CdHg$_{2}$Zn$_{5}$Se$_{8}$ (space group #6) was studied in DFT (LDA) (remark: doubtful: the gap is so narrow that the bands may be inverted), where its m$_{h}$* (harmonic average over directions) equals 0.094 m_e. Within DFT-PBE, HfO$_{2}$ (space group #62) (remark: doubtful) is found to have a m$_{h}$* (harmonic average over directions) of 3.932 m_e. Within DFT-PBE, HfSi$_{3}$C$_{4}$ (space group #156) (external pressure of 10 GPa) is found to have a m$_{h}$* (harmonic average over directions) of 2.447 m_e. Ge$_{8}$SSe$_{4}$Te$_{3}$ (space group #6) was studied in SCAN, where its m$_{h}$* (harmonic average over directions) equals 0.439 m_e. Within DFT-PBEsol, ordered In$_{0.5}$Ga$_{1.5}$O$_{3}$ (space group #146) ((0001) biaxial strain, ε = +1.2%) is found to have a m$_{h}$* (harmonic average over directions) of 1.605 m_e, a strain-induced change in total energy of 3.620 meV per atom and an average in-plane stress (tensile positive) of 4.855 GPa. A 2D sheet of ordered MoS$_{0.5}$Se$_{1.5}$ (biaxially strained in plane by -0.8%) was studied in optB86b-vdW, where its m$_{h}$* (harmonic average over directions) equals 0.646 m_e. Within revTPSS, Lu$_{2}$GaAlO$_{6}$ (space group #12) is found to have a m$_{h}$* (harmonic average over directions) of 2.518 m_e. Within rVV10, Ba$_{3}$HfTi$_{2}$O$_{9}$ (space group #35) (remark: doubtful) is found to have a m$_{h}$* (harmonic average over directions) of 1.297 m_e. CdZn$_{2}$Te$_{3}$ (space group #156) was studied in PBEsol+D3, where its m$_{h}$* (harmonic average over directions) equals 0.157 m_e. SnCSi$_{2}$O$_{8}$ (space group #5) was studied in DFT-PBE (remark: doubtful), where its m$_{h}$* (harmonic average over directions) equals 3.567 m_e. A 2D sheet of Bi$_{2}$S$_{3}$ (uniaxial strain of +6% parallel to the shortest primitive vector) was studied in DFT (LDA) (remark: doubtful), where its m$_{h}$* (harmonic average over directions) equals 0.580 m_e. ZrSnGeSi$_{3}$N$_{8}$ (space group #160) (uniaxial strain ∥ [0001]: +2.4%, transverse dimensions constant) was studied in GLLB-SC, where its m$_{h}$* (harmonic average over directions) equals 0.450 m_e.